First-principles data

Q: What does rev-vdW-DF2 on r2SCAN+rVV10 geometries give for the reaction Si-N + HCl → Si-Cl + H-N of one molecule with one Si-N bond in amorphous SiCN:H dielectric whose H atomic fraction is 39% (represented by Si36N22C28H54) (a single 1.77 Å bond taken as typical, Si under attack has 1 Si–N and 3 Si–C bonds, leaving N bridges 3 Si with angles of 113° and 119° to the attacked bond) (remark: not checked against measurements; the glass is a bond-switching model)?
A: The energy of the molecule beside the bond before it reacts (relative to the free gas and the empty glass) is -0.40 eV.

Task: estimate the r2SCAN+rVV10 result for the reaction MoOF4 → MoOF3* + F* at a full inhibitor layer of bis(dimethylamino)dimethylsilane (bound by SiMe2(NMe2)2 → SiC4H12N* + C2H6N*; 1.1 per nm²) on bare TiN(100) surface (slab cell with a surface area of 1.78 nm²) (remark: its electronic state is in doubt).
Answer: Bader charge of the reacting Ti atom at the transition state 1.82 e, Bader charge of the reacting Mo atom at the transition state 1.90 e and Bader charge of the reacting F atom at the transition state -0.77 e

Q: What does HSE06 at r2SCAN's lattice give for the C–Mg complex (C(O)–Mg(Zr)) in monoclinic zirconium(IV) oxide (charge +2, at a 3-fold site of O, C1 symmetry, local vibrational mode: the highest of 3, mainly a stretch of O-C) (remark: its lab check passed, but had no case like this)?
A: The harmonic wavenumber is 1346 cm-1.

Task: estimate the HSE06 result for an N vacancy complexed with added oxygen near the interface of a Si3N4 film with its Si(001) substrate (in the silicon, 0.1 Å away from interface 1) (remark: one site in one model; not checked against measurements).
Answer: passivation reaction energy (negative if exothermic) exchanging atoms with O2 molecules (Fermi level at mid-gap of Si) -5.33 eV and passivation reaction energy (negative if exothermic) from H2O, releasing H2 (Fermi level at mid-gap of Si) -2.71 eV

Q: What does ωB97M-V//PBE0-D3(BJ) give for the gas-phase reaction Al(CH3CH(CH2)CH3)2F → Al(CH3CH(CH2)CH3)2 + F (remark: not checked against measurements)?
A: The reaction enthalpy at 298 K is 676.0 kJ/mol.

Task: estimate the r2SCAN+rVV10 result for the reaction SiH3(g) + Cl* → SiH3Cl(g) (abstraction by a radical) at a surface Ge atom on Cl-terminated Ge(111) (lateral cell area of 1.25 nm²).
Answer: zero-point correction to the activation barrier (from the adsorbed state) -0.01 eV, zero-point correction to the transition-state energy (relative to the separated reactants) 0.01 eV, zero-point correction to the adsorption energy before reaction 0.03 eV and zero-point correction to the reaction energy (from the separated reactants to the separated products) 0.10 eV

Q: What does PBE0-D3(BJ)//ωB97X-D3(BJ) give for dissociative electron capture by gaseous CF2ClI to give CF2Cl + I⁻ (remark: not checked against measurements)?
A: The thermochemical threshold energy at 0 K is -0.97 eV.

Task: estimate the transition-state theory on optB88-vdW//r2SCAN+rVV10 result for bis(cyclopentadienyl)cobalt adsorbed on bare Co(0001) (0.84 nm² cell) (remark: not checked against measurements; crowded by its periodic images; the adsorbed molecule has a nearly broken bond).
Answer: Arrhenius activation energy of molecular desorption (250 °C) 1.42 eV, log10 of the rate constant of molecular desorption in s⁻¹ (150 °C) 1.3, log10 of the rate constant of molecular desorption in s⁻¹ (250 °C) 4.5, log10 of the rate constant of molecular desorption in s⁻¹ (350 °C) 6.7 and log10 of the rate constant of molecular desorption in s⁻¹ (450 °C) 8.3

Task: estimate the ωB97M-V//ωB97X-D3(BJ) result for gaseous SiH2Cl2 (name: dichlorosilane (DCS)).
Answer: Cl 3p share of the orbital emptied by vertical ionization 63 %, H 1s share of the orbital emptied by vertical ionization 32 % and root-mean-square radius of the orbital emptied by vertical ionization 2.0 Å

Q: What does PBE0-D3(BJ)//ωB97X-D3(BJ) give for the gas-phase reaction e + CH2SH → H2CS + H⁺ + 2e (parent molecule: sulfanylmethyl radical) (remark: not checked against measurements)?
A: The thermochemical threshold energy at 0 K is 15.64 eV.

Task: estimate the B2GP-PLYP-D3(BJ)//ωB97X-D3(BJ) result for gaseous Ti(NEtMe)3 (name: tris(ethylmethylamido)titanium) (remark: not checked against measurements).
Answer: vertical ionization energy 5.46 eV, adiabatic ionization energy (the cation is rearranged) 4.91 eV, adiabatic electron affinity 0.05 eV and anion vertical detachment energy 0.44 eV

Q: What does r2SCAN give for tetragonal (P42/nmc) Hf0.5Zr0.5O2 with Gd on 6.25% of the cation sites, Ti on 3.12% of the cation sites and compensating vacancies on 1.56% of the O sites (stress-free, one quasi-random Zr15Hf14Gd2TiO63 cell) (remark: the same calculation in r2SCAN+rVV10 missed its lab check)?
A: The energy relative to the polar Pca21 phase is 10.1 meV per formula unit.

Task: estimate the r2SCAN+rVV10 result for a rutile-type SnO2(110) slab with 1.6 HCl per nm² adsorbed on its originally bare surface (A = 1.29 nm² per surface cell) (remark: sensitive to the slab's thickness).
Answer: mean Bader charge before the modification (surface O bonded to 1 H of the added atoms) -1.22 e, mean Bader charge after the modification (surface O bonded to 1 H of the added atoms) -1.26 e, mean length of the intact back bonds to Sn before the modification (surface O bonded to 1 H of the added atoms) 1.978 Å and mean length of the intact back bonds to Sn after the modification (surface O bonded to 1 H of the added atoms) 2.107 Å

Q: What does PBEsol give for the Σ9 (7 7 10)/(-1 -1 14)[1-10] asymmetric tilt grain boundary in bcc W (remark: the same calculation in r2SCAN missed its lab check)?
A: The grain boundary energy is 2.794 J/m².

Q: What does r2SCAN+rVV10//rev-vdW-DF2 give for the reaction Ti(C6H6)* → Ti(cyclo[CCHCHCHCHCH])* + H* on Al-terminated Al3Ti(110) (remark: this method puts whole depositions too far uphill; may include the slab's own magnetism)?
A: The reaction energy (each species adsorbed separately) is 0.72 eV.

Q: What does HSE06-D3(BJ)//r2SCAN+rVV10 give for the reaction H2S(g) → SH* + H* (dissociative adsorption) at the two atoms of one dimer (bare As and bare As) on GaAs(001)-β2(2×4), clean (topmost dimer, cell area 2.55 nm²) (remark: not checked against measurements)?
A: The reaction energy (from the separated reactants to the product) is 0.23 eV.